{"formula": "surface reaction Si3H8* → SiH3SiH2* + SiH3* over Si-terminated tetragonal MoSi2(112) pre-covered by 14.5 F atoms per square nanometre", "case": "supercell area of 1.24 nm²", "xc": "harmonic transition-state theory on rev-vdW-DF2", "remark": "this method missed its lab check on clean surfaces' barriers; the surface itself rearranges; the layer rearranges into a higher form than its reference, and a lower one may exist; an adsorbed state may be short-lived; the layer has a lower arrangement that the search missed; counts from the reactant's rearranged layer; may include a further rebuilding of the surface; no saddle, and the path may rise further", "log10(k_rev/s⁻¹) at 300 °C, per site at unit coverages": -0.2}
{"formula": "bond-breaking step CH3OH* → CH2OH* + hydrogen adatom on ruthenium (10-15) with a preadsorbed C2H5 density of 5.9 nm⁻²", "case": "supercell area of 1.35 nm²", "xc": "harmonic transition-state theory on rev-vdW-DF2", "remark": "this method missed its lab check on clean surfaces' barriers; the layer rearranges into a higher form than its reference, and a lower one may exist; the layer rearranges into a lower form than its reference; the layer has a lower arrangement that the search missed; the barrier may be too high, as the path starts above the reactants' lowest state; the search may have missed a lower arrangement of the layer", "log10(k_rev/s⁻¹) at 300 °C, per site at unit coverages": 3.3}
{"formula": "reaction MoCpCl2* → MoCpCl* + Cl* on Mo(110)", "xc": "harmonic transition-state theory on optB88-vdW//rev-vdW-DF2", "remark": "the same calculation in rev-vdW-DF2 missed its lab check on barriers; an adsorbate's ring lies on the surface, and has nearly left its metal; the saddle has no imaginary mode on a rigid slab; the saddle is mainly another motion than the bond's breaking", "log10(k_rev/s⁻¹) at 300 °C, per site at unit coverages": 4.3}
{"formula": "H abstraction from adsorbed BH2OC(CF3)(CHC(CF3)(O)), giving BHOC(CF3)(CHC(CF3)(O))* + H*, on Ir(100)", "xc": "harmonic transition-state theory on rev-vdW-DF2", "remark": "this method missed its lab check on barriers", "log10(k_rev/s⁻¹) at 300 °C, per site at unit coverages": 0.7, "common logarithm of the reaction probability per molecule striking the surface from the gas at 300 °C": 0.0}